Calculated properties

Compound  Symmetry  Method  Formation energy [eV/atom]
orthorhombic Ba2ZnSb2  No. 72  r2SCAN  -1.08
rhombohedral CdAlAsS  No. 160  r2SCAN+rVV10  -0.73
tetragonal NbRu2Zn  No. 123  r2SCAN  -0.32
orthorhombic Rb2TiTe2Se  No. 36  r2SCAN+rVV10  -1.18